{"compound": "AlBN2", "space_group": "Pmc21", "system": "+3% uniaxial strain along [100]", "method": "DFT (LDA)", "remark": "doubtful", "conduction-band effective mass [m_e]": 0.69}